First-principles data

We ran MACE-MPA-0 (machine-learned potential) on tetragonal Mg5Pd (P4/mmm) and found that its single-crystal elastic constant C44 is 33.73 GPa, its Hill-averaged Poisson ratio is 0.323, its longitudinal sound speed in the polycrystalline material is 4.727 km s⁻¹, its polycrystalline shear wave velocity is 2.417 km s⁻¹ and its ΘD (elastic) is 294.4 K.
We ran DFT-LDA on trigonal NbMoSSe3 (P3m1) and found that its density of states N(E) averaged over approximately EF ± 0.2 eV is 0.475 states/eV per atom.